First-principles data

Within DFT (r2SCAN), Ta3Nb5P8 (tantalum niobium phosphide) in P3m1, trigonal is found to have an energy of formation of -1.06 eV per atom.
Mg2HfZrO6 (magnesium hafnium zirconium oxide) in P4/mmm, tetragonal was studied in revPBE, where its mean electron mass equals 0.26 electron masses.
InVNAs in P3m1 was studied in DFT (r2SCAN), where its volume equals 18.3 Å³ per atom.
Within DFT (PBE), ThCr2Si2-type Pd2LaAs2 is found to have a volume of 19.9 Å³ per atom.